Computed values

Sc_Hf–Mg_Hf in monoclinic hafnium(IV) oxide (#14) (in its lowest form at each charge) was studied in DD-r²SCAN (remark: not checked against measurements), where its minimum principal component of the elastic dipole tensor, charge state -1, Fermi level at the valence band maximum (positive for expansion) equals -7.1 eV, its intermediate principal double-force moment of the defect (elastic dipole, positive = expansive), charge -1, Fermi level at the top of the valence band equals -0.9 eV and its largest principal elastic dipole component, q = -1, Fermi level referenced to and set at the VBM (positive sign for lattice dilation) equals 7.3 eV.
Within DD-r²SCAN, N on O's site next to a vacancy of Ga in beta-Ga2O3 (C2/m) (on the Ga site with 4 O neighbours at a mean 1.84 Å and the O site with 3 Ga neighbours at a mean 1.87 Å, net spin 0 μB at charge +2 and 1 μB at charge +1) (remark: one charge is never the lowest (negative U); the same atoms are lower as another defect; it has rearranged away from the named sites) is found to have a (+1/+2) defect level above the top of the valence band of 3.19 eV and a (+1/+2) defect level below the bottom of the conduction band of 2.35 eV.
Within r²SCAN molecular dynamics, the recoil ejection of OH from the surface of reconstructed variant of OH-bearing amorphous InGaZnO₄ (kick along the outward normal to the group OH as a whole, which has 2 O-Zn bonds to the surface and whose O lies 0.61 Å below the highest atom, 1.16 nm² cell at 0 K, one trajectory after a recoil of 5.342 eV) (remark: a learned potential made the glass) is found to have a force pulling the OH fragment back toward the surface at 7.12 fs of 2.85 eV/Å, a force pulling the OH fragment back toward the surface at 15.27 fs of 2.65 eV/Å, a force pulling the OH fragment back toward the surface at 24.27 fs of 2.02 eV/Å, a force pulling the OH fragment back toward the surface at 37.77 fs of 0.93 eV/Å, a force pulling the OH fragment back toward the surface at 52.77 fs of 0.51 eV/Å and a force pulling the OH fragment back toward the surface at 72.27 fs of 0.28 eV/Å.
the reaction WOF4* + Si* → WOF3* + SiF* on Si-terminated tetragonal WSi2(112) precovered with 12.9 O per nm² (1.24 nm² cell) was studied in optB88-vdW//rev-vdW-DF2 (remark: the same calculation in rev-vdW-DF2 missed its lab check on clean surfaces' barriers; the surface itself rearranges; the layer rearranges into a higher form than its reference, and a lower one may exist; the barrier may be too high, as the path starts above the reactants' lowest state; may include a further rebuilding of the surface), where its activation barrier for the back reaction starting from separately adsorbed products equals 2.96 eV.
Within r²SCAN with half a core hole, an O atom (neighbours Zn at 1.90 Å (which has 5 O), Zn at 1.90 Å (4 O), Zn at 1.94 Å (4 O)) in amorphous indium gallium zinc oxide with an atomic ratio of In:Ga:Zn = 1:1:4 (defect-free, quenched sample 5, 1 eV broadening, energy scale calibrated to ZnO's measured peak) (remark: not checked against measurements; a learned potential made the glass) is found to have a maximum cross-section σ_max of the 1st of 2 O K-edge absorption peaks of 1.14 Mb and an O K-edge XAS intensity at the top of peak 2 of 2 (as a cross section) of 0.57 Mb.
Within ωB97M-V/SMD//B3LYP-D4, the acid-hydrolytic rupture of the Si–N linkage of SiF₃-NHSiH₃ (a molecular model of silicon nitride) by H₃O⁺ in aqueous media (6 further explicit waters, etchant at 1 mol/L, associative path) (remark: this method missed its lab check; no saddle was found, so a constrained structure stands in for it) is found to have a TS4 electronic energy relative to infinitely separated reactants (Si-N bond scission) of -46.9 kJ/mol.
A Ga atom (bonded to 5 O; 3.59 Å from the defect) at an O vacancy (charge 0; the missing O was bonded to 2 In and 2 Ga; nearest metals Ga at 1.3 Å, In at 1.9 Å, In at 2.2 Å, Ga at 2.6 Å and Ga at 3.6 Å) in amorphous InGaO_x (In/Ga = 1/1) was studied in r²SCAN (remark: not checked against measurements; a learned potential made the glass; with the core hole its sign may differ), where its initial-state Ga 1s core-level binding energy shift relative to the Ga average in the defect-free film equals -0.41 eV and its Ga 1s binding energy shift in the initial-state approximation, relative to the same atom without the defect equals 0.01 eV.
Within HSE06 on r²SCAN geometries, an O atom (bonded to 1 In, 1 Ga and 1 Zn; 3.56 Å from the defect) at an O vacancy (charge 0; the missing O was bonded to 2 Ga and 1 Zn; nearest metals Ga at 1.7 Å, Ga at 1.7 Å, Zn at 2.8 Å, Ga at 3.2 Å and Ga at 3.3 Å) in amorphous indium gallium zinc oxide with an atomic ratio of In:Ga:Zn = 1:3:2 (remark: such values missed their lab check; a learned potential made the glass) is found to have a NQCC C_Q for ¹⁷O of 4.96 MHz.
An O atom (neighbours Zn at 1.98 Å (which has 5 O), Zn at 2.02 Å (4 O), In at 2.20 Å (6 O), In at 2.33 Å (5 O)) in amorphous indium gallium zinc oxide with an atomic ratio of In:Ga:Zn = 5:1:6 (defect-free, quenched sample 5, 1 eV broadening, energy scale calibrated to ZnO's measured peak) was studied in r²SCAN with a full core hole (remark: such values missed their lab check; a learned potential made the glass), where its O K-edge onset energy (σ = 0.25 Mb) equals 531.99 eV, its center of gravity of the O K-edge absorption from 528 to 548 eV equals 538.23 eV, its O K-edge XAS peak position (1st of 3 peaks) equals 533.9 eV, its O K-edge absorption peak energy (2nd of 3 peaks) equals 538.7 eV and its oxygen K-edge NEXAFS peak position (3rd peak out of 3) equals 542.2 eV.
Within RPBE on rescaled r²SCAN geometries, an extra Ar atom in amorphous Ta36Si14N50 (mean over cells, most stable site half filled in equilibrium with ideal Ar gas) (remark: not checked against measurements; the glass itself settled at a site, which makes this unsure; a most stable site has a host atom moved to another place, and a lower one may have been missed; a learned potential made the glass) is found to have a common logarithm of the gas pressure p (bar) at 25 °C of 60.5, a common logarithm of the gas pressure p (bar) at 100 °C of 49.7 and a common logarithm of the gas pressure p (bar) at 400 °C of 30.5.
gaseous CrOF3 (name: trifluorooxochromium) was studied in binary-encounter-Bethe (BEB) theory on G0W0 levels//ωB97X-D3(BJ) (remark: not checked against measurements), where its electron-impact ionisation rate coefficient for Maxwellian electrons at kT = 2 eV equals 2.3e-17 m³/s, its electron-impact ionisation rate coefficient for Maxwellian electrons at kT = 3 eV equals 3.8e-16 m³/s, its electron-impact ionisation rate coefficient for Maxwellian electrons at kT = 5 eV equals 4.3e-15 m³/s and its electron-impact ionisation rate coefficient for Maxwellian electrons at kT = 10 eV equals 3.4e-14 m³/s.
the reaction Si₃H₈* → SiH₃SiH₂* + SiH₃* on Si-terminated NbSi₂(101̄2) precovered with 7.8 CH₃ per nm² (1.53 nm² cell) was studied in r²SCAN+rVV10//rev-vdW-DF2 (remark: not checked against measurements; the surface itself rearranges; it may split as it lands; the layer rearranges into a higher form than its reference, and a lower one may exist; may include a further rebuilding of the surface), where its reaction energy for separately adsorbed reactants and products equals -0.53 eV.
Within r²SCAN, N-site C at a full basal ⟨a⟩ screw dislocation in aluminium nitride (#186) (Burgers vector 1/3⟨11-20⟩, line along ⟨11-20⟩, core structure: shuffle set, in the middle of a six-membered ring, one defect per 12.4 Å of line) (remark: this method missed its lab check in Si) is found to have a defect–dislocation binding energy for q = -1, positive for attraction of 0.75 eV, a defect–dislocation binding energy for q = +1, positive for attraction of 1.97 eV and a defect–dislocation binding energy for q = 0, positive for attraction of 1.40 eV.
cyclo-CH₂CH₂CH₂CH₂CH₂CH₂_ads at the Si/Ti-terminated Ti₅Si₃(0001) surface was studied in rev-vdW-DF2 (remark: this method missed its lab check; the program warned about an electronic state), where its binding energy to the surface (negative if bound) equals -0.70 eV and its formation energy relative to CH₄(g) and H₂(g) equals 3.11 eV.
Within DFT-LDA, polar orthorhombic (Pca21) ZrO2 with S on 3.12% of the anion sites (stress-free, Zr32O62S2 cell, uniform polarization reversal with the polar and spacer layers swapping roles) (remark: not checked against measurements) is found to have a relative energy of the reversed state (initial state = 0, dopants not redistributed) of 39.9 meV per formula unit and a half of the polarisation reversal 2P_s along the c-axis of 57.9 μC cm⁻².
Within binary-encounter-Bethe (BEB) theory on G0W0 levels//ωB97X-D3(BJ), gaseous Co(SiCl3)(CO)4 (name: tetracarbonyl(trichlorosilyl)cobalt) (remark: not checked against measurements) is found to have a total electron-impact ionization cross section at 70 eV of 26.4 Å², a total electron-impact ionization cross section at 100 eV of 26.7 Å², a total electron-impact ionization cross section at 200 eV of 22.6 Å², a total electron-impact ionization cross section at 500 eV of 14.1 Å² and a total electron-impact ionization cross section at 1000 eV of 8.74 Å².
pristine CoSi₂(111) slab with Si-Co-Si trilayer termination after O adsorption at 8.2 per nm² (1.10 nm² cell) was studied in RPBE//r²SCAN+rVV10 (remark: a rebuilt layer, which a real surface needn't reach), where its φ equals 5.18 eV and its work function change relative to the unmodified surface equals 0.13 eV.
Within r²SCAN+rVV10, the ligand transfer F* + Zn(CH3)2 → CH3* + ZnF(CH3), which hands CH3 to a top In atom (originally bonded to 3 O and 3 F) on bixbyite-structure In₂O₃(111) fluorinated to 3.4 F per nm² (1.78 nm² cell) (remark: not checked against measurements) is found to have a reaction energy at infinite separation of both reactants and products of 0.91 eV, a final-state energy before desorption, relative to the separated reactants of -0.68 eV and a product desorption energy of 1.58 eV.
the aqueous conversion of [Bi(C2HO4)(H2O)6]²⁺ (dodecahedral, singlet, ligand bound by 2 carboxyl O, protonated at carboxyl O) to [Bi(C2HO4)(H2O)5]²⁺ (pentagonal bipyramidal, singlet, ligand bound by 2 carboxyl O, protonated at carboxyl O) (balanced by liquid water; ligand, in any protonation state: oxalate) was studied in r²SCAN-D4/SMD//B3LYP-D4 with no outer waters (remark: not checked against measurements), where its standard Gibbs energy difference (products − reactants) at 25 °C equals 9.1 kJ/mol.
Off-center substitutional N at the Si site in zirconium disilicide (#63) (the 4c Si site whose nearest neighbor is Si at 2.39 Å) was studied in GGA-PBEsol (remark: not checked against measurements; only metastable, as the same atoms are lower as a pair), where its ΔEf relative to the most stable N site (Zr-rich limit set by E_f = 0 for a native defect) equals 0.09 eV and its ΔEf relative to the most stable N site (Si-rich limit set by E_f = 0 for a native defect) equals 2.46 eV.
Within optB88-vdW//rev-vdW-DF2, the reaction Mo((CH3)3CN)2(NH3)* → Mo((CH3)3CNH)((CH3)3CN)(NH2)* on Mo/N-terminated β-Mo2N(001) (remark: the same calculation in rev-vdW-DF2 missed its lab check; the program warned about an electronic state) is found to have an energy barrier for the surface reaction from the adsorbed initial state of 0.98 eV.
Y_La–Sr_La in A-type lanthanum sesquioxide (charge 0, spin 1/2, about C1 symmetry, nucleus: La with 7 O at 2.37 to 2.76 Å, 4.42 Å from the atom with the most spin) was studied in r²SCAN on HSE06 geometries (remark: a lower, rearranged state exists; the isotropic part lacks core polarization), where its A_iso(¹³⁹La) equals 10.6 MHz and its anisotropic ¹³⁹La hyperfine coupling constant b (A∥ = a + 2b) equals 7.69 MHz.
The point defect Re_Ga in CuAu-I ordered In₀.₅Ga₀.₅As (net spin 1 μB at charge +1 and 0 μB at charge 0) was studied in HISS, where its mass-weighted lattice relaxation ΔQ between the +1 and 0 charge states equals 1.22 amu^½ Å and its maximum ionic displacement between the +1 and 0 charge states equals 0.03 Å.
The Ge–vacancy pair moving on the Sc sublattice in cubic scandium sesquioxide (#206) (path: the lowest for long-range travel, charge -2) was studied in r²SCAN (remark: a rival form or path lies close; not checked against measurements), where its migration energy Em at ΔV/V0 = -1.5% (hydrostatic) equals 2.308 eV, its migration energy Em at ΔV/V0 = +1.5% (hydrostatic) equals 2.391 eV, its lowest migration barrier over all orientations under -2% biaxial strain in the (001) plane equals 2.148 eV, its lowest migration barrier over all orientations under +2% biaxial strain in the (001) plane equals 2.164 eV, its activation energy for migration in the most favorable orientation, uniaxially stressed along [110] to -1% strain equals 2.271 eV and its activation energy for migration in the most favorable orientation, uniaxially stressed along [110] to +1% strain equals 2.276 eV.
Within r²SCAN on r²SCAN+rVV10 geometries, the reaction Si-O + CH3OH → Si-OCH3 + H-O of one molecule with one Si-O bond in hydrogen-free silicon oxycarbide glass with 9 atomic percent carbon (simulated as Si₄₂C₁₀O₆₄) (mean over 3 typical bonds) (remark: barely checked against measurements; the glass is a bond-switching model; probably about 0.2 eV too low, to judge by coupled cluster on molecules; at some sites it includes the molecule's move from another atom, where it may react more easily) is found to have an Ea (from the molecule's lowest state next to the bond) of 2.30 eV.
One impact of a neutral 25 eV Ar atom on pristine monoclinic ZrO₂(1̄11) (incident along the normal, aimed at a point 0.1 Å from the highest Zr atom, on a line that passes 1.71 Å from O at the top and 0.10 Å from Zr 0.9 Å below the top, slab at 0 K, at the moment of the greatest force on the projectile) was studied in RPBE on r²SCAN geometries (remark: not checked against measurements; one trajectory, not a mean), where its P.E. w.r.t. the resting slab and a non-interacting projectile equals 18.70 eV.
the reaction Ru(CH2CHCHCH2)(PhEt)* → Ru(PhEt)* + CH2CHCHCH2* on Ru(0001) precovered with 7.5 NH per nm² (1.59 nm² cell, PhEt: ethylbenzene) was studied in harmonic transition-state theory on RPBE//rev-vdW-DF2 (remark: the layer has a lower arrangement that the search missed; the barrier may be far too high, as the path may not begin at the reactant's lowest pose; a lower path may have been missed; only an estimate, as no saddle converged; may be too fast, as any rise to the separated fragments isn't counted), where its log10 of the reactive sticking coefficient at 300 °C, neglecting site blocking by the layer equals -30.8.
the transition state of the gas-phase oxidative addition Rh(EtCp)(CO) + CH3CH2I → Rh(C2H5)(EtCp)I(CO) (singlet path) was studied in ωB97X-D3(BJ), where its length of the C-I bond being cleaved equals 2.40 Å, its Mayer bond order for the C-I bond being cleaved equals 0.69, its forming Rh–C bond length equals 2.61 Å, its Mayer bond order of the incipient Rh···C bond equals 0.28, its forming Rh–I bond length equals 2.63 Å and its Mayer bond order of the incipient Rh···I bond equals 0.62.
Within r²SCAN+rVV10, the reaction B-O + H2 → B-H + H-O of one molecule with one B-O bond in Si₃₀B₈O₇₂ glass (a borosilicate with cation ratio B:Si = 4:15) (at one 1.36 Å bond picked as typical, with the attacked B bonded to 3 O, and the leaving O to 1 B and 1 Si at an angle of 125° to the bond) (remark: not checked against measurements; the glass is a bond-switching model) is found to have a ΔE(free molecule + empty glass → pre-reaction complex) of -0.12 eV.
the reaction Al(acac)(CH3)* → Al(acac)* + CH3* on Al/Cu-terminated θ-CuAl2(101) (acac: acetylacetonate) was studied in rev-vdW-DF2 (remark: this method missed its lab check), where its energy barrier for the surface reaction from the adsorbed initial state equals 0.96 eV.
Within HSE06 on r²SCAN+rVV10 geometries, polar Pca2₁ HfO₂ with cation-site fractions of 3.12% Si and 3.12% Ce (stress-free, one quasi-random Hf30SiCeO64 cell, uniform polarization reversal with the polar and spacer layers swapping roles) (remark: not checked against measurements; may be too low, as this method's own top may lie elsewhere; another path to the same state is lower) is found to have a switching barrier Eb of 22.9 meV per formula unit.
Within ωB97M-V//ωB97X-D3(BJ), the gas-phase reaction Si(OCH3)3(CH2CH2CH3) + cyclo[NHSiH2NHSiH2] → Si(OCH3)2(CH2CH2CH3)(NHSiH2NHSiH2OCH3) (second reactant: a molecular model of a silazane ring of two Si; surface modeled: silicon nitride) (remark: not checked against measurements; a structure keeps a stray imaginary mode; a lower saddle may exist) is found to have a relative enthalpy ΔH of the singlet TS in step 1 of 2 at 298 K (separated reactants as zero) of 18.2 kJ/mol.